Simulation summary

Ni-Ru-Ir compound NiRu4Ir4 (I4/mmm, No. 139) by r2SCAN => mean interband ε″ (800–2500 nm) 119
1T-platinum(IV) selenide by r2SCAN+rVV10 => imaginary dielectric function ε2 (interband only) at 0.5 eV 2.1, imaginary dielectric function ε2 (interband only) at 0.75 eV 4.8, imaginary dielectric function ε2 (interband only) at 1 eV 11, imaginary dielectric function ε2 (interband only) at 1.25 eV 26, imaginary dielectric function ε2 (interband only) at 1.5 eV 34, imaginary dielectric function ε2 (interband only) at 2 eV 19
copper scandium indium sulfide (CuSc2InS4) (Cmcm, No. 63) by r2SCAN => ⟨q_Bader⟩(Cu) 0.48 e, ⟨q_Bader⟩(Sc) 1.86 e, ⟨q_Bader⟩(In) 0.75 e, ⟨q_Bader⟩(S) -1.24 e
cesium iron scandium telluride (CsFeScTe3) (P2_1/m, No. 11) by r2SCAN+rVV10 shifted to the HSE06 gap => computed excess of the optical onset over the energy gap 0.45 eV, absorption threshold for vertical transitions at α = 10 μm⁻¹ 1.63 eV, α_dir(589 nm) 13 per μm, ideal PCE at 0.5 μm absorber thickness (direct transitions only) 20.6 %